Calculated properties

intermetallic VNi6Ir (Amm2) was studied in DFT (r2SCAN), where its mean Bader atomic volume of vanadium equals 8.8 Å^3, its mean Bader atomic volume of nickel equals 10.8 Å^3 and its mean Bader atomic volume of iridium equals 16.5 Å^3. Ra2CuCl6 (P21/c) was studied in r2SCAN+rVV10, where its absolute value of the spin moment μS at the Cu site (SOC included) equals 0.58 μ_B and its net μ_spin (SOC) equals 1.00 μB per formula unit. intermetallic MgTiRhZn (P4mm) was studied in DFT (r2SCAN), where its unsigned quadrupole coupling constant (QCC) of Zn equals 4.95 MHz and its highest NQR transition frequency for Zn equals 1.49 MHz. intermetallic Ba12Ag6Ga (Im-3) was studied in DFT (r2SCAN), where its calculated VBM–CBM gap equals 0.00 eV. F8 H2 K1 Np1 (P-1) was studied in r2SCAN+rVV10, where its absolute value of the spin moment μS at the Np site (SOC included) equals 1.64 μ_B and its net μ_spin (SOC) equals 1.90 μB per formula unit. Within DFT (r2SCAN), CeRhH (Cmc21) is found to have an electron occupation of the 5d subshell per cerium atom of 2.1, a centroid of the occupied Ce 5d PDOS (EF = 0) of -2.83 eV, an electron occupation of the 4f subshell per cerium atom of 1.1, a centroid of the occupied Ce 4f PDOS (EF = 0) of -0.73 eV, an electron occupation of the 4d subshell per rhodium atom of 8.3 and a centroid of the occupied Rh 4d PDOS (EF = 0) of -2.82 eV. Within DFT (r2SCAN), LaTiNbGe2 (lanthanum titanium niobium germanide) (I-4m2) is found to have an electric field gradient Vzz at La of -8.44 ×10²¹ V/m², a η of the EFG at La of 0.00, an unsigned quadrupole coupling constant (QCC) of La of 42.0 MHz, a highest NQR transition frequency for La of 9.01 MHz, an electric field gradient Vzz at Ti of 1.96 ×10²¹ V/m² and a η of the EFG at Ti of 0.24. In2Se (indium selenide) (C2/m) was studied in r2SCAN+rVV10, where its shear modulus of elasticity equals 16.5 GPa, its Young's modulus E equals 42.9 GPa, its Poisson's ratio (μ) equals 0.30, its ρ equals 6.38 g cm⁻³, its bulk modulus (K) equals 35.0 GPa and its universal anisotropy equals 3.1. As measured, In2Se (phase not stated) has a density of 6.17 g/cm³. NiZnSb2 (nickel zinc antimonide) (P-3m1) was studied in DFT (r2SCAN), where its unscreened Drude plasma frequency ħω_p equals 4.99 eV, its minimum principal-axis bare plasma energy ħω_p,min equals 4.51 eV, its lowest plasmon frequency equals 15.55 eV, its −ε1/ε2 at 633 nm equals 0.65, its solar-weighted absorptance of an optically thick sample equals 34 % and its visible transmittance T_vis at a film thickness of 10 nm equals 23 %. Within DFT (r2SCAN), intermetallic Y2AgAl3 (Fmmm) is found to have a mean Bader atomic volume of yttrium of 16.7 Å^3, a mean Bader atomic volume of silver of 28.8 Å^3 and a mean Bader atomic volume of aluminum of 22.3 Å^3. intermetallic Sc6Au5Ga (Cmmm) was studied in DFT (r2SCAN), where its elastic stiffness C11 equals 172 GPa, its elastic stiffness C12 equals 68.9 GPa, its elastic stiffness C13 equals 96.2 GPa, its elastic stiffness C22 equals 163 GPa, its elastic stiffness C23 equals 91.4 GPa and its elastic stiffness C33 equals 139 GPa. Within DFT (r2SCAN), intermetallic La2YAl2 (P4/mbm) is found to have an ε″ (interband, 3 eV) of 6.7 and an ε″ (interband, 5 eV) of 6.6. Ca2ZnSnF8 (calcium zinc tin fluoride) (P2/m) was studied in DFT (r2SCAN), where its cell volume per atom equals 13.5 Å³ per atom. Within DFT (r2SCAN), Y3Ni2Si4 (yttrium nickel silicide) (C2/m) is found to have a minimum Ni–Si interatomic distance of 2.21 Å, a minimum Y–Ni interatomic distance of 3.01 Å and a minimum Y–Si interatomic distance of 3.01 Å. CsRbAuBr (cesium rubidium gold bromide) (R3m) was studied in r2SCAN+rVV10, where its in-plane (ab) hole effective mass equals 2.8 mₑ and its c-axis hole effective mass equals 48 mₑ. SrLaN4 (C2) was studied in DFT (r2SCAN), where its ε″ (interband, 0.5 eV) equals 55, its ε″ (interband, 0.75 eV) equals 13, its ε″ (interband, 1 eV) equals 5.1, its ε″ (interband, 1.25 eV) equals 2.5, its ε″ (interband, 1.5 eV) equals 1.3 and its ε″ (interband, 2 eV) equals 0.61. Within r2SCAN+U, Na5V3Cl12 (sodium vanadium chloride) (P-62m) is found to have a cell volume per atom of 21.9 Å³ per atom. intermetallic HfCoNiCu (Pmmm) was studied in DFT (r2SCAN), where its unscreened Drude plasma frequency ħω_p equals 2.53 eV, its minimum principal-axis bare plasma energy ħω_p,min equals 2.22 eV, its lowest plasmon frequency equals 15.77 eV, its solar-weighted absorptance of an optically thick sample equals 40 %, its visible transmittance T_vis at a film thickness of 10 nm equals 12 % and its bandwidth of hyperbolic dispersion equals 0.00 eV. Within DFT (r2SCAN), Ti2Mn12P7 (P-6) is found to have a ΔEf of -0.65 eV atom⁻¹. Li2ZrN2 (lithium zirconium nitride) (P-3m1) was studied in r2SCAN + spin-orbit coupling, where its r2SCAN band gap with spin-orbit coupling equals 2.11 eV. Within DFT (r2SCAN), As1 Fe1 N1 Th1 (P4/nmm) is found to have a shear modulus of elasticity of 49.7 GPa, a Young's modulus E of 126 GPa, a Poisson's ratio (μ) of 0.27, a ρ of 8.63 g cm⁻³, a bulk modulus (K) of 85.2 GPa and a universal anisotropy of 0.93. ordered BaMg0.5Zn1.5In2 (P-4m2) was studied in DFT (r2SCAN), where its bandwidth of hyperbolic dispersion equals 0.00 eV and its average interband ε₂ between 800 and 2500 nm equals 23. Within hybrid DFT (HSE06), O25 P6 Si5 (R-3) is found to have a calculated minimum vertical gap between the valence and conduction bands of 7.85 eV and a calculated energy gap including spin-orbit interaction of 7.85 eV. Within DFT (r2SCAN), CaCTeO5 (Pbca) is found to have an electric field gradient Vzz at Ca of 1.80 ×10²¹ V/m², a η of the EFG at Ca of 0.67, an unsigned quadrupole coupling constant (QCC) of Ca of 1.78 MHz, a highest NQR transition frequency for Ca of 0.363 MHz, an electric field gradient Vzz at C of 2.99 ×10²¹ V/m² and a η of the EFG at C of 0.24. Sc4CuGaAl2 (R-3m) was studied in DFT (r2SCAN), where its ε″ (interband, 3 eV) equals 14 and its ε″ (interband, 5 eV) equals 7.4. Ti2Pd3Ag (P4mm) was studied in DFT (r2SCAN), where its unscreened Drude plasma frequency ħω_p equals 3.88 eV, its minimum principal-axis bare plasma energy ħω_p,min equals 2.98 eV, its lowest plasmon frequency equals 10.56 eV, its solar-weighted absorptance of an optically thick sample equals 48 %, its visible transmittance T_vis at a film thickness of 10 nm equals 21 % and its bandwidth of hyperbolic dispersion equals 0.00 eV. intermetallic MoCrIr2 (P4/mmm) was studied in DFT (r2SCAN), where its electron occupation of the 4d subshell per molybdenum atom equals 5.2, its centroid of the occupied Mo 4d PDOS (EF = 0) equals -3.06 eV, its electron occupation of the 3d subshell per chromium atom equals 4.9, its centroid of the occupied Cr 3d PDOS (EF = 0) equals -2.03 eV, its electron occupation of the 5d subshell per iridium atom equals 7.9 and its centroid of the occupied Ir 5d PDOS (EF = 0) equals -3.35 eV. Within r2SCAN+rVV10, SnI2 (tin iodide) (C2/m) is found to have an energy above the ground-state hull of 0.0 meV/atom, a crystal binding energy relative to isolated atoms of 2.64 eV atom⁻¹, a ρ of 5.37 g cm⁻³ and a formation enthalpy with spin-orbit coupling of -0.499 eV atom⁻¹. When it is measured, the cohesive energy is 2.27 eV per atom (heats of formation), the density is 5.28 g/cm³ (298 K) and the formation enthalpy is -143.5 kJ/mol, or -0.4958 eV/atom (298 K). Within r2SCAN+rVV10, Ag2MnSnTe4 (silver manganese tin telluride) (I-42m) is found to have a mean Bader atomic volume of silver of 25.1 Å^3, a mean Bader atomic volume of manganese of 17.7 Å^3, a mean Bader atomic volume of tin of 26.4 Å^3 and a mean Bader atomic volume of tellurium of 41.1 Å^3. C10H17ON (P1) was studied in r2SCAN+rVV10, where its energy above the ground-state hull equals 109 meV/atom, its crystal binding energy relative to isolated atoms equals 4.48 eV atom⁻¹ and its ρ equals 1.20 g cm⁻³. Within DFT (r2SCAN), BaPdInGe2 (barium palladium indium germanide) (I4mm) is found to have an unscreened Drude plasma frequency ħω_p of 4.31 eV, a lowest plasmon frequency of 11.60 eV, a −ε1/ε2 at 633 nm of 0.40, a solar-weighted absorptance of an optically thick sample of 37 %, a visible transmittance T_vis at a film thickness of 10 nm of 36 % and a bandwidth of hyperbolic dispersion of 0.00 eV. Rb2Nd2HfS6 (C2/m) was studied in hybrid DFT (HSE06) (remark: 4f levels left out), where its calculated VBM–CBM gap equals 2.97 eV.